Calculated properties

formula & space group & system & method & remark & result \\
\hline
gas-phase dissociative ionization e⁻ + Al(CH2Ph)Cl2 → AlCl2⁺ + CH2Ph + 2 e⁻ & - & - & CCSD(T)//ωB97X-D3(BJ) & not checked against measurements & thermodynamic threshold (T = 0 K) 10.89 eV \\
product complex for the gas-phase protonolysis reaction Al(CH₃)₂Cl + HBr → Al(CH₃)₂Br + HCl & - & singlet & ωB97X-D3(BJ) & - & r(H–Cl) for the bond made in the reaction 1.29 Å; Mayer bond order for the hydrogen–chlorine bond established in the course of the reaction 0.92 \\
Zr-for-S substitution in a freestanding 2H-phase WS₂ monolayer & - & - & HSE & - & favored charge state with the Fermi energy at the gap centre 0.00 e; highest thermodynamically stable charge state 1 e; lowest thermodynamically stable charge state 0.00 e \\
the aqueous cleavage of the Si-O bond of Si(CH3)(OH)2-OSiH3 (a cluster model of a low-k organosilicate) by HF2⁻ & - & 1 further explicit water, etchant at 1 mol/L, associative path & ωB97M-V/SMD//B3LYP-D4 & this method missed its lab check; with so few waters the separated reactants lie too high, so the etchant seems too reactive & electronic energy change on forming the reactant complex from the isolated reactants -47.0 kJ mol⁻¹; electronic energy of the first transition state (Si-F bond formation) relative to the separated reactants -5.9 kJ mol⁻¹; ΔEel(separated reactants → intermediate adduct) -24.0 kJ mol⁻¹; ΔE(TS2, Si–O cleavage + H transfer) vs. separated reactants -15.8 kJ mol⁻¹; ΔE_elec of the product complex vs. separated reactants -56.4 kJ mol⁻¹ \\
•Si≡(Ge,O,Si) dangling bond near the interface of the HfO₂/SiO₂/Si₀.₅Ge₀.₅(001) stack with the Si₀.₅Ge₀.₅ strained to Si & - & 0.4 Å into the Si0.5Ge0.5 from interface 4, the lower (001) face of Si0.5Ge0.5 against SiO2, total charge 0, reaction: among the atoms of Si• + HF, a step that breaks Hf-F and forms Si-F & HSE & one path at one site in one model; the products have a lower arrangement; not checked against measurements & final-state energy relative to the isolated neutral dangling bond and gas-phase HF -0.99 eV \\
alpha-Al₂O₃ & #167 & Mg_{Al}-Mg_{Al} pair, charge 0, spin 1, about Ci symmetry, nucleus: O with 3 Al at 1.82 to 1.94 Å and 1 Mg at 1.94 Å, 2.86 Å from the atom with the most spin, mean of 2 alike & PBEsol on HSE06 geometries & - & ¹⁷O Fermi contact term -0.22 MHz; uniaxial hyperfine constant b of the oxygen-17 nucleus (A∥ = a + 2b) -3.29 MHz; oxygen-17 quadrupole coupling constant (QCC) 2.51 MHz; N↑ − N↓ in the atom's Voronoi cell 0.042 electrons \\
clean wurtzite ZnO(101̄0) & - & surface O atom (bonded to 3 Zn, and to Al of the adsorbate; 0.8 Å below the adsorbate-free surface's top heavy atom) beside the adsorbed product of the step AlMe2* → AlMe* + Me* (earlier: AlMe3 monomer dissociates at its bond to Me), coverage 0.75 per nm² & r2SCAN+rVV10 & the product may have lower forms & shortest O–Zn bond length 1.95 Å; longest O–Zn bond length 2.02 Å; bond length between surface O and adsorbate Al 1.83 Å \\
Mo(110) with no preadsorbed species & - & band of the symmetric Mo-C stretch of C bonded to three Mo, O and Ru (mixed with the antisymmetric Ru-C stretch of C bonded to three Mo, O and Ru; the lower in wavenumber of 2 such; one mode per cell) at the reacting site after the step Ru(dmbd)(CO)3 → Ru(dmbd)(CO)2* + CO* (dmbd = 2,3-dimethylbutadiene), 1.1 nm² cell & GGA-PBEsol & not checked against measurements; the product may have lower forms & per-cell infrared absorption intensity for light polarized normal to the surface 0.9 km/mol \\
gaseous SbOCl & - & name: chlorooxoantimony & binary-encounter-Bethe (BEB) theory on Hartree-Fock orbitals with an ωB97M-V threshold & this method missed its lab check & maximum total EI cross section 8.46 Å² \\
TaAs & I41md & free-standing 1.17 nm thick (001) film, 8 atomic layers, unlike faces with the top one Ta-terminated, with 8.4 N atoms/nm² adsorbed in an ordered layer on the top face, 300 K, current along the more conductive in-plane <100> axis & RPBE on rescaled r2SCAN geometries & not checked against measurements; for the clean film: a lower magnetic state may have been missed & ballistic conductance relative to the clean film along the same crystal direction 1.08 \\
amorphous In-Zn oxide (In:Zn = 2:1) & - & In atom (bonded to 5 O; 2.68 Å from the defect) at an O vacancy holding one H (charge +1; as H on metal; the missing O was bonded to 3 In and 1 Zn; nearest metals In at 2.0 Å, Zn at 2.2 Å, In at 2.2 Å, In at 2.7 Å and Zn at 3.3 Å) & r²SCAN & such values missed their lab check, which had only other elements; a learned potential made the glass & C_Q(¹¹⁵In) 136 MHz; quadrupolar asymmetry parameter ηQ 0.83 \\
aqueous Si-O scission with OH⁻ as the etching species (Si(OSiH₃)F₂-OSiH₃ cluster for SiO₂) & - & 6 further explicit waters, etchant at 1 mol/L, an alternative to the lowest path found, associative path & PBE0-D3(BJ)/SMD//B3LYP-D4 & this method missed its lab check & largest free energy barrier at 25 °C measured from the reactants or any preceding minimum 63.1 kJ mol⁻¹ \\
SiHF₃ + HOCl → HCl + SiF₃(OH) (in water) & - & undissociated molecules at 1 mol/L in pure water, no explicit solvent & DLPNO-CCSD(T)/CBS//B3LYP-D4 plus ωB97M-V/SMD solvation & checked against only a few measurements & change in Gibbs energy on reaction at 25 °C -365.2 kJ mol⁻¹ \\
the reaction CH3CH2OH* → CH3CHOH* + H* on Ir(111) precovered with 3.1 acac per nm² & - & 1.61 nm² cell, acac: acetylacetonate & harmonic transition-state theory on RPBE//rev-vdW-DF2 & the layer has a lower arrangement that the search missed; the search may have missed a lower arrangement of the layer & log10 of the reactive uptake coefficient at 300 °C, excluding site blocking by the layer -23.3 \\
bare (110)-oriented niobium surface & - & ordered monolayer of the phosphonic acid C8H19O3P (R-PO(OH)2 → RPO3H* + ½ H2, R = octyl), 5.21 molecules per nm², 2 per cell & rev-vdW-DF2 & this kind of calculation missed its lab check & monolayer height, measured from the uncoated surface's highest atom to the molecules' highest atom with H omitted 12.6 Å \\
Si-H scission by HF (aq., SiH(SiH₃)₂-H cluster for Si) & - & no further explicit waters, etchant at 1 mol/L, direct path with no adduct & DLPNO-CCSD(T)/CBS//B3LYP-D4 plus ωB97M-V/SMD solvation & this method missed its lab check & largest free energy barrier at 25 °C measured from the reactants or any preceding minimum 183.0 kJ mol⁻¹; log10 of the reaction rate per bond in 1/s from the Eyring equation at 25 °C with 1 M etchant -19.3 \\